CdZnS₂ (#119), point defect Al_Zn, 1 in 8 by r²SCAN → substitution energy 0.74 eV
(11-20)-oriented La₂AgSi₃ surface (#187), 6.3 Å film by HSE → theoretical band gap 0.00 eV
HfAuAl (#216), point defect Hf_Al×, 48-atom cell by AM05 → net spin moment of the cell 0.973 μB, largest spin moment on one atom 0.334 μB
Sc₄Rh₃Cu (#123) by GGA-PBEsol → density of states within about 0.4 eV of the Fermi level 0.500 states/eV per atom
In₂Ga₄P₃Sb₃ (#156), point defect V_In× (next to 3 P and 1 Sb), 48-atom cell by HSE (remark: doubtful: the moment doesn't fit the electron count, so bands are partly filled on this k-mesh) → theoretical gap between filled and empty levels 0.000 eV, net spin moment of the cell 1.5 μB, largest spin moment on one atom 0.222 μB
Ti₂CoIn (#2), point defect Al_Co, 1 in 6 by r²SCAN (remark: doubtful: the average over energy may be far from the value at the Fermi level itself, and can even change the other way) → density of states within about 0.4 eV of the Fermi level 0.768 states/eV per atom
CuIn (#194), point defect Bᵢ×, 24-atom cell, Cu-rich by MACE-MPA-0 (machine-learned potential) → formation energy 1.51 eV
Ti₃WZn₂ (#123), point defect Hg_Zn, 1 in 8 by HSEsol → density of states within about 0.4 eV of the Fermi level 0.568 states/eV per atom
cubic perovskite strontium ferrate(IV) (#221) by DFT-LDA (remark: doubtful) → density of states within about 0.4 eV of the Fermi level 0.309 states/eV per atom, spin polarisation near the Fermi level -36.56 %
ZrGaAl2 (P4/mmm), neutral Zr vacancy, 32-atom cell by GGA-PBEsol → density of states within about 0.4 eV of the Fermi level 0.354 states/eV per atom
(1 0 0)-oriented Rh₂Pt surface (#62), 10.8 Å film by HSE → work function 4.67 eV
211 MAX phase Ta₂AlC, point defect Cd_Al, 1 in 8 by r²SCAN → density of states within about 0.4 eV of the Fermi level 0.304 states/eV per atom
AgCu₉ (#123) by HSE → density of states within about 0.2 eV of the Fermi level 0.234 states/eV per atom
In₄Sb₃Se (#121), point defect V_Se×, 32-atom cell, from the pure elements by r²SCAN → formation energy 1.04 eV
zinc molybdate (#15) by HSE → onset of strong absorption (10 per μm) 4.395 eV, reflectance at 589 nm 17.54 %, refractive index at 589 nm 2.441, extinction coefficient at 589 nm 0.000, refractive index at 193 nm 1.916, extinction coefficient at 193 nm 1.643
(11-20)-oriented PdSn surface (#194), 6.1 Å film by r²SCAN → surface energy 1.02 J/m2
Nb₃Si₂ (#127) by GGA-PBEsol → density of states within about 0.4 eV of the Fermi level 0.591 states/eV per atom, shear modulus (Hill average) 119.4 GPa, Young's modulus (Hill average) 300.2 GPa, elastic constant C11 359.6 GPa, elastic constant C12 147.0 GPa, elastic constant C13 135.3 GPa
(1 1 0)-oriented Sc₃TiIr₄ surface (#123), 6.6 Å film by r²SCAN → work function 4.28 eV
(1 0 0)-oriented PtCu₃ surface (#139), 5.6 Å film by PET-OMat-S (machine-learned potential) → surface energy 1.72 J/m2
La₃Rh₇Au₂ (#12), point defect La_Rh× (6-fold site), 36-atom cell, from the pure elements by PET-OMat-S (machine-learned potential) → formation energy 1.14 eV
Hf5BN4 (I4/m), O substituting for N, 1 in 12 by SevenNet-l3i5 (machine-learned potential) → substitution energy -1.21 eV
Ba₂YS₃, film with its surfaces parallel to the (010) planes, about 13 Å thick (on the ordered crystal's own axes), with O for the outermost S by GGA-PBEsol → mean distance to the nearest neighbour 2.627 Å, height between the outermost atoms 10.54 Å, distance from a replaced site to the nearest atom of the rest of the film 2.158 Å
platinum monosulfide (#225) by SevenNet-l3i5 (machine-learned potential) → bulk modulus 131 GPa
magnesium silicide (#225), point defect Ca_Mg, 1 in 16 by r²SCAN → theoretical widest gap near the Fermi level 0.562 eV, theoretical gap between filled and empty levels 0.562 eV [observed: undoped Mg2Si (antifluorite, Fm-3m): band gap 0.77 eV (0 K, indirect)]